Simulation summary

| Compound | Space group | Theory | Remark | Mixing enthalpy with respect to Cm Cd4Se3Te and Cm Cd4S3Te [meV per atom] |
|---|---|---|---|---|
| Cd4 S2 Se1 Te1 | Cm | LAK | doubtful: it includes the strain energy of another functional's geometry | 2.025 |